DFT results

Calculations on a gain peak (mostly the antisymmetric N-H stretch of NH2 bonded to Hf) in the infrared difference spectrum (after less before, reacting groups only, field normal to the surface, 20 cm-1 line width) of the step O-HfCl3* + NH3 → O-HfCl2(NH2)* + HCl (earlier: HfCl4 binds at O-H and loses Cl as HCl) on α-cristobalite SiO2(101) slab bearing 4.9 single silanols (≡Si-OH) per square nanometer of surface (lateral cell size 1.6 nm²) with r²SCAN+rVV10 (remark: not checked against measurements; the product may have lower forms) yield an infrared intensity gained (per cell, as that of one line of the same height) of 7.9 km/mol.

With r²SCAN+rVV10, we obtain for a gain peak (mostly the Ge-H stretch of GeH bonded to three Si) in the infrared difference spectrum (after less before, reacting groups only, field normal to the surface, 20 cm-1 line width) of the step AsH3(g) → AsH2* + H* (at the two atoms of one dimer (bare Si and bare Ge)) on bare Si(001)-2×1 (lateral cell size 2.4 nm²) (remark: not checked against measurements; this method's intensities are noisy on Si and Ge, and weak ones by twofold or more; the product may have lower forms) an infrared intensity gained (per cell, as that of one line of the same height) of 20 km/mol.

Calculations on a gain peak (mostly the symmetric N-H stretch of hydrogen-bonded NH2 bonded to Si) in the infrared difference spectrum (after less before, reacting groups only, field normal to the surface, 20 cm-1 line width) of the step N-H* + HfCp(NMe2)3 → N-Hf(C5H5)(NMe2)2* + HNMe2 on β-Si3N4(0001) surface terminated with 6.0 NH2 and 6.0 NH per nm² (lateral cell size 1.5 nm²) with r²SCAN+rVV10 (remark: not checked against measurements; the product may have lower forms) yield an infrared intensity gained (per cell, as that of one line of the same height) of 32 km/mol.